Calculated properties

We ran HSE06 hybrid DFT on Ba2TaO4 (I4/mmm) (ε = +1.6% along [001], all other strain components zero) and found that its near-Fermi-level density of states (DOS, window half-width ≈ 0.2 eV) is 0.262 states/eV per atom, its energy relative to the unstrained structure is 2.382 meV per atom and its longitudinal stress in uniaxial tension (+) or compression (−) is 2.960 GPa.

When Zr2Si (I4/mcm) (uniaxial strain ε = -0.75% along [001]) is calculated with optB88-vdW, the near-Fermi-level density of states (DOS, window half-width ≈ 0.2 eV) is 0.517 states/eV per atom.

When NbPtCu4 (F-43m) (under biaxial strain of +3.6% in the (001) plane, other dimensions fixed) is calculated with BLYP, the near-Fermi-level density of states (DOS, window half-width ≈ 0.2 eV) is 0.614 states/eV per atom.

When CuO (P42/mmc) (+0.75% biaxial strain in the (110) plane) is calculated with r2SCAN meta-GGA, the near-Fermi-level density of states (DOS, window half-width ≈ 0.2 eV) is 0.543 states/eV per atom, the average electron speed at the Fermi level is 3.047 10⁵ m/s, the energy relative to the unstrained structure is 0.516 meV per atom and the mean in-plane stress σ_∥ (positive = tensile) is 0.990 GPa.

We ran OFR2 on Ti7Mn2 (C2/m) (+0.8% (001) biaxial strain) and found that its near-Fermi-level density of states (DOS, window half-width ≈ 0.2 eV) is 0.971 states/eV per atom, its energy relative to the unstrained structure is 1.661 meV per atom and its mean in-plane stress σ_∥ (positive = tensile) is 2.119 GPa.

We ran DFT-LDA on IrRh6Cd (P4/mmm) (remark: doubtful: the average over energy may be far from the value at the Fermi level itself, and can even change the other way) and found that its near-Fermi-level density of states (DOS, window half-width ≈ 0.2 eV) is 1.091 states/eV per atom.

We ran mBEEF on AuRh7 (Fm-3m) and found that its near-Fermi-level density of states (DOS, window half-width ≈ 0.2 eV) is 1.486 states/eV per atom.

We ran SOGGA on Y2CoNi4Si3 (P-4m2) (uniaxial strain ε = -1% along [100]) and found that its near-Fermi-level density of states (DOS, window half-width ≈ 0.2 eV) is 0.822 states/eV per atom, its spin polarization near E_F is -21.22 %, its largest on-site spin moment is 1.482 μB, its energy relative to the unstrained structure is 0.832 meV per atom and its longitudinal stress in uniaxial tension (+) or compression (−) is -1.432 GPa.

We ran MS1 on CrB-type ScSi (Cmcm) (under 8 GPa) and found that its near-Fermi-level density of states (DOS, window half-width ≈ 0.2 eV) is 0.462 states/eV per atom and its average electron speed at the Fermi level is 4.777 10⁵ m/s.

We ran PBEsol+SOC on VPt7 (Fm-3m) and found that its near-Fermi-level density of states (DOS, window half-width ≈ 0.2 eV) is 1.366 states/eV per atom, its largest on-site spin moment is 1.241 μB and its largest absolute orbital contribution to an atom's magnetic moment is 0.062 μB.

We ran WC on InGaAl2Sb4 (P222) (applied [010]–[100] shear of +2.25%) and found that its near-Fermi-level density of states (DOS, window half-width ≈ 0.2 eV) is 0.373 states/eV per atom.

When Ba2CoUO6 (Fm-3m) is calculated with r2SCAN meta-GGA (remark: doubtful), the near-Fermi-level density of states (DOS, window half-width ≈ 0.2 eV) is 0.609 states/eV per atom and the spin polarization near E_F is -99.12 %.

We ran AM05 on antiperovskite La3InN (Pm-3m) (+4.5% biaxial strain in the (001) plane, other dimensions held) and found that its near-Fermi-level density of states (DOS, window half-width ≈ 0.2 eV) is 0.541 states/eV per atom, its energy relative to the unstrained structure is 52.68 meV per atom and its mean in-plane stress σ_∥ (positive = tensile) is 6.241 GPa.

When HfTi2Te6 (P-31m) (+2.4% biaxial strain in the (0001) plane) is calculated with TM (remark: doubtful: the average over energy may be far from the value at the Fermi level itself, and can even change the other way), the near-Fermi-level density of states (DOS, window half-width ≈ 0.2 eV) is 0.463 states/eV per atom.

We ran SCAN on GeSe (P6_3/mmc) (+2.4% (10-10) biaxial strain) and found that its near-Fermi-level density of states (DOS, window half-width ≈ 0.2 eV) is 0.174 states/eV per atom and its average electron speed at the Fermi level is 4.528 10⁵ m/s.

We ran AM05 on Zr3In2Ga (P4/mmm) (uniaxial strain ε = -2.25% along [100]) and found that its near-Fermi-level density of states (DOS, window half-width ≈ 0.2 eV) is 0.753 states/eV per atom.

We ran HSE06 hybrid DFT on Sr5Pd (P4/mmm) and found that its near-Fermi-level density of states (DOS, window half-width ≈ 0.2 eV) is 0.720 states/eV per atom.

We ran optB86b-vdW on Fe4Ga3Ge (P4/mmm) and found that its near-Fermi-level density of states (DOS, window half-width ≈ 0.2 eV) is 1.011 states/eV per atom, its spin polarization near E_F is -51.66 % and its largest on-site spin moment is 0.684 μB.

We ran TPSS on Ca2MgNi4Al3 (P-4m2) and found that its near-Fermi-level density of states (DOS, window half-width ≈ 0.2 eV) is 0.532 states/eV per atom.

When PdCo3GeSi3 (R3) is calculated with GGA-PBEsol, the near-Fermi-level density of states (DOS, window half-width ≈ 0.2 eV) is 0.438 states/eV per atom.

When BaSr4Mg4 (I4/mmm) is calculated with TM (remark: doubtful), the near-Fermi-level density of states (DOS, window half-width ≈ 0.2 eV) is 1.095 states/eV per atom.

When rock-salt TaC (Fm-3m) is calculated with MS-B86bl, the near-Fermi-level density of states (DOS, window half-width ≈ 0.2 eV) is 0.299 states/eV per atom and the average electron speed at the Fermi level is 10.01 10⁵ m/s.

We ran DFT-LDA on Ag2Al (Pmmn) (under biaxial strain of -1.5% in the (001) plane, other dimensions fixed) and found that its near-Fermi-level density of states (DOS, window half-width ≈ 0.2 eV) is 0.304 states/eV per atom, its energy relative to the unstrained structure is 6.504 meV per atom and its mean in-plane stress σ_∥ (positive = tensile) is -4.664 GPa.

We ran AM05 on Np (P4/nmm) (under biaxial strain of +3% in the (001) plane, other dimensions fixed) and found that its near-Fermi-level density of states (DOS, window half-width ≈ 0.2 eV) is 2.685 states/eV per atom.

We ran GGA-PBEsol on NbVRh6 (P-6m2) and found that its near-Fermi-level density of states (DOS, window half-width ≈ 0.2 eV) is 0.632 states/eV per atom.

We ran DFT-LDA on Sr2RuAlS6 (Fm-3m) and found that its near-Fermi-level density of states (DOS, window half-width ≈ 0.2 eV) is 0.965 states/eV per atom.

We ran r2SCAN meta-GGA on Hf2InTe4 (P2/m) and found that its near-Fermi-level density of states (DOS, window half-width ≈ 0.2 eV) is 0.390 states/eV per atom, its polycrystalline shear modulus in the Voigt-Reuss-Hill approximation is 17.02 GPa, its Hill-averaged Young's modulus is 42.05 GPa, its VRH Poisson's ratio is 0.235, its polycrystalline longitudinal sound velocity is 2.674 km/s and its polycrystalline shear wave velocity is 1.573 km/s.

We ran r2SCAN meta-GGA on Fe4Co2PtNi3 (Amm2) (under 6 GPa) and found that its near-Fermi-level density of states (DOS, window half-width ≈ 0.2 eV) is 0.666 states/eV per atom, its spin polarization near E_F is -62.24 % and its largest on-site spin moment is 3.028 μB.

When Si3C2 (I-4m2) is calculated with OFR2, the near-Fermi-level density of states (DOS, window half-width ≈ 0.2 eV) is 0.417 states/eV per atom.

When In2BPAs2 (Imm2) is calculated with OFR2, the near-Fermi-level density of states (DOS, window half-width ≈ 0.2 eV) is 0.050 states/eV per atom.

We ran HSE03 on Sn5Si3Ge2 (Cm) and found that its near-Fermi-level density of states (DOS, window half-width ≈ 0.2 eV) is 0.019 states/eV per atom.

We ran GGA-PBEsol on AlTa2W5 (Pm) and found that its near-Fermi-level density of states (DOS, window half-width ≈ 0.2 eV) is 0.650 states/eV per atom.